DFT results

compound & case & theory & remark & thermodynamic charge-state transition energy (+3/+2) from the valence band top of In0.5Ga0.5As [eV] \\
\hline
interface-adjacent As vacancy in the Al2O3/In0.5Ga0.5As(001) heterostructure with a cation-terminated In0.5Ga0.5As surface & 2.0 Å below interface 1 on the In0.5Ga0.5As side, top Al2O3/cation-terminated In0.5Ga0.5As(001) interface & r2SCAN & one site in one model; one charge is only metastable; the same calculation in HSE06 missed its lab check & -0.05 \\